Simulation summary

DFT-r2SCAN predicts that ErVGe (space group P4/nmm) has a V/N of 18.8 A^3/atom.
DFT-r2SCAN gives Ca3MoO5 (space group Cc) a calculated lowest direct bandgap of 0.53 eV.